Calculated properties

## Na5CrBr8 in Cmmm
r2SCAN+U+rVV10 results
Curie–Weiss temperature: 1.3 K